crystal; space group; theory; result
BeCoFe₂; F4̄3m; r2SCAN; net moment 1.59 μB/atom
Y2Ti3Mo5O24; P1; r2SCAN+rVV10; bulk modulus 62 GPa
TcTiO₄; P2₁/c; r2SCAN; "largest atomic moment 1.56 μB; magnetisation 0.00 T; lead of parallel spins over the best other order -171 meV per magnetic atom"
CoCuB₂O₅; P2₁/c; r2SCAN+U; "density 4.17 g/cm³; energy above competing phases 67 meV/atom"